Calculated properties

* As-doped layered hexagonal Al0.67Sc0.33N, held flat, with As on 2.08% of anion sites, fully relaxed Al32Sc16N47As supercell, one special quasi-random structure: DFT-PBEsol (remark: not checked against measurements) E − Ewz 90.6 meV per formula unit
* monoclinic HfO2(001) film on an amorphous SiO2 substrate, Hf atom (bonded to 6 O at 2.00 to 2.14 Å; 2.3 Å from the defect's centre; 4.2 Å into the monoclinic HfO2 from the interface) at an O vacancy (charge +2; 2.5 Å into the monoclinic HfO2 from the interface) in a stack: r²SCAN ΔSCF on HSE06 geometries (remark: atoms' shifts narrowly missed their lab check; one small model of the interface; the frozen core made Hf's shifts 21% too large in test molecules) ΔBE of Hf 4f (reference: mean line inside monoclinic HfO2, defect absent) 0.27 eV
* cubic BeCu (Pm-3m), mode I cleavage on (110): DFT-r2SCAN (remark: this method missed its lab check; leaves out plastic flow and lattice trapping) mode I critical stress intensity factor from the Griffith criterion, minimized over crack-front directions 0.88 MPa m^0.5, maximum Griffith mode-I fracture toughness over crack-front directions 1.03 MPa m^0.5
* oxygen vacancy in amorphous In–Sn–O (In:Sn = 9:1), mean across sites: DD-PBE0 (remark: a learned potential made the glass; not checked against measurements; some of its traps are shallow in r2SCAN, and may ionise in a larger cell; leaves out sites that trap nothing; at some sites another trap is over 1 eV lower) (+2/0) charge transition level below the CBM -0.71 eV, trap depth below EC of the (+2/0) level, after any downhill migration hop in each charge state -0.85 eV, (+2/0) level depth below EC, both charge states fixed at one site -0.33 eV